Compound & Symmetry & Theory & Remark & Magnetic moment [μB/atom] \\
\hline
FrPbAt3 & R-3c & r2SCAN+rVV10 & - & 0.0 \\
tetragonal SrPb4SeS4 & I4/m & r2SCAN+rVV10 & - & 0.0 \\
triclinic Ti4V3SbO18 & P1 & r2SCAN meta-GGA & - & 0.0 \\
Hf(SeO3)2 & P-3 & r2SCAN+D4 & - & 0.0 \\
monoclinic Tl8YBi7O16 & P2 & r2SCAN meta-GGA & - & 0.0 \\
trigonal KV6S8 & P-3 & r2SCAN meta-GGA & - & 0.0 \\
LaBiO2Se & I41/amd & HSE06 hybrid DFT & - & 0.0 \\
orthorhombic ZrWMo2O8 & Cmc2_1 & HSE06 hybrid DFT & - & 0.0 \\
orthorhombic HfSnS3 & Pnma & HSE06+D3 & - & 0.0 \\
orthorhombic Mg2CdIn6Ge3P12 & I222 & r2SCAN meta-GGA & - & 0.0 \\
rhombohedral W2ReC3 & R32 & r2SCAN meta-GGA & - & 0.0 \\
monoclinic BaLa2Nb2WO12 & C2/c & r2SCAN meta-GGA & - & 0.0 \\
tetragonal NH4Cl & P4/nmm & rev-vdW-DF2 & - & 0.0 \\
Sc2VRu3 & P63/mmc & r2SCAN meta-GGA & the magnetic order is undecided & 0.0 \\
triclinic TaSbO5 & P-1 & r2SCAN meta-GGA & - & 0.0 \\
cubic Re3Si4Te3 & Im-3m & HSEsol & - & 0.0 \\
monoclinic ordered Hf2.5Zr0.5N2 & C2/m & r2SCAN meta-GGA & - & 0.0 \\
hexagonal Ca4Tm9O8H4F15 & P6_3mc & r2SCAN meta-GGA & 4f moments left out & 0.0 \\
tetragonal Ge & P4_12_12 & r2SCAN meta-GGA & - & 0.0 \\
rhombohedral BeAlPTe & R3m & HSE06 hybrid DFT & - & 0.0 \\
rhombohedral PtSn2Se6 & R-3 & HSE06+D3 & - & 0.0 \\
zincblende MnSe & - & r2SCAN meta-GGA & - & 0.0 \\
KGa5Te8 & P2 & r2SCAN meta-GGA & - & 0.0 \\
NiAs-type FeN & - & r2SCAN meta-GGA & - & 0.0 \\
orthorhombic La2Rh5PdB4 & Pmmm & r2SCAN meta-GGA & - & 0.0 \\
orthorhombic TiTaO4 & Cmm2 & GGA-PBEsol & - & 0.0 \\
tetragonal ordered Hf0.5Ti0.5Nb2 & P4/mmm & r2SCAN meta-GGA & - & 0.0 \\
trigonal Cd2ZnI6 & P-31m & r2SCAN meta-GGA & - & 0.0 \\
monoclinic Fe5B2N2F10 & P2_1 & r2SCAN+U & - & 0.0 \\
monoclinic SrLaMoTcO6 & P2_1 & r2SCAN+U & - & 0.0 \\
tetragonal MgPdAs & I4/mmm & r2SCAN meta-GGA & - & 0.0 \\
monoclinic NbSI3 & C2 & r2SCAN+D4 & - & 0.0 \\